Calculated properties

According to HSE06, MgZn3Bi2Sb2N8 (P1) has a mixing enthalpy with respect to Pmn21 Mg2BiSbN4 and Pmn21 Zn2BiSbN4 of 1.044 meV atom⁻¹.
At the PBEsol level, Mg3ZnBi2Sb2N8 (P1) shows a mixing enthalpy with respect to Pmn21 Mg2BiSbN4 and Pmn21 Zn2BiSbN4 of 1.554 meV atom⁻¹.